Formula  Space group  System  Method  Remark  Result
chalcopyrite GaInP2  No. 122  -  HSE06  doubtful: it includes the strain energy of another functional's geometry  formation enthalpy -0.4 eV per atom
monoclinic TiGaAl3O8  No. 8  -  LDA  doubtful: it includes the strain energy of another functional's geometry  energy relative to the composition-weighted average of Ga4TiO8 and Al4TiO8 in their C2/m forms 8.826 meV/atom
hexagonal NbNaS2  No. 194  -  GW (G0W0@PBE)  -  calculated direct band gap 1.857 eV
triclinic Cd6S2Te3Se  No. 1  -  optB86b-vdW  -  CBM effective mass 0.06 m_0
monoclinic MoTi2C  No. 12  at the lattice parameters of Ti2NbC  HISS  -  calculated VBM–CBM gap 0.0 eV
tetragonal Al2RhRu  No. 123  -  HSE12s  -  DOS within ~0.2 eV of EF 0.201 states/eV per atom; mean Fermi velocity ⟨vF⟩ 10.85 10⁵ m/s
Cd6Zn2Se5Te3  P3m1  -  MGGAC  -  CBM effective mass 0.17 m_0
Y2O2ClI  P4mm  -  r2SCAN  -  volume 21 Å³ per atom
monoclinic Cd2MgSeSTe  No. 8  (001) biaxial strain, ε = +3%  RS-DDH  -  calculated VBM–CBM gap 2.2 eV
triclinic Al2Sr2Si2P5N  No. 1  -  HSE06  -  calculated VBM–CBM gap 2.0 eV
monoclinic CdAsO2Cl  No. 11  at the lattice parameters of CdSbO2Cl  HSE06  -  calculated direct band gap 3.479 eV
YSc2InN4  I4/mmm  +1% uniaxial strain along [110]  PBEsol  -  total energy per atom referenced to zero strain 1.127 meV/atom; stress along the uniaxial loading direction (positive for tension) 2.955 GPa
tetragonal Zn2AuMg  No. 139  -  PBEsol  without LO-TO splitting  highest phonon wavenumber at q = 0 (without LO–TO splitting) 267 cm^-1
monoclinic Sn2Pb2SeSTe2  No. 6  -  evGW@r²SCAN  doubtful: the cells may differ in a second way, such as a distortion that only some of them made, so their differences needn't come from the stated change  calculated VBM–CBM gap 0.5 eV
monoclinic Cd4ZnBeTe6  No. 8  -  AM05  doubtful: it includes the strain energy of another functional's geometry  formation enthalpy -0.4 eV per atom
CrB-type yttrium monosilicide  -  -  LDA  without LO-TO splitting  highest phonon wavenumber at q = 0 (without LO–TO splitting) 357 cm^-1
tetragonal Pd2NbTa  No. 123  -  r2SCAN  -  a-axis lattice constant 3.958 angstrom; c-axis lattice parameter 4.104 angstrom; crystallographic density Dx 12.57 g/cm³; mean nearest-neighbor separation 2.799 angstrom
tetragonal Ga6La  No. 123  -  LDA  doubtful: it includes the strain energy of another functional's geometry  formation enthalpy -0.4 eV per atom
Li2HfP2  P-3m1  -  PBEsol  -  volume 16 Å³ per atom
trigonal Ru9MoNb2  No. 164  -  PET-MAD-S 1.6 (machine-learned potential)  -  min. optical phonon freq. at Γ (imag. as negative) 89.67 cm^-1
cubic RhCr2  No. 227  -  HISS  -  calculated VBM–CBM gap 0.0 eV
tetragonal GaCuSiSe4  No. 82  -  PET-OMAD-S (machine-learned potential)  -  bulk modulus 44 GPa
trigonal ZrY2N3  No. 164  -  PET-OMAD-S (machine-learned potential)  -  volume 13 Å³ per atom
rhombohedral B5PAs3Sb  No. 160  -  PET-OMat-S (machine-learned potential)  -  formation enthalpy 0.1 eV per atom